First-principles data

alpha-NaVO2, temperature: 300 by r2SCAN+U → Γ_4ph/Γ_total of heat-carrying phonons (r²SCAN+U, T = 300 K) 5.55 %, mean free path at which the normalized cumulative κ_ph reaches 0.5 at 300 K in r²SCAN+U BTE calculations 16.4 nm